amorphous InGaZnO4 (cooled at 3 K/ps), O atom (neighbours Zn at 1.97 Å (which has 4 O), Zn at 2.13 Å (5 O), In at 2.18 Å (6 O), In at 2.21 Å (5 O)), defect-free, quenched sample 8, 1 eV broadening, energy scale calibrated to ZnO's measured peak / r²SCAN with half a core hole (remark: such values missed their lab check; a learned potential made the glass) / O K-edge absorption threshold (taken at a cross-section of 0.25 Mb): 531.76 eV / intensity-weighted mean energy of the O K-edge absorption (528–548 eV): 538.48 eV / photon energy of the 1st of 3 absorption maxima at the oxygen K edge: 533.4 eV / O K-edge NEXAFS peak energy (2nd peak out of 3): 539.5 eV / hν at O K-edge XAS peak 3 of 3: 544.7 eV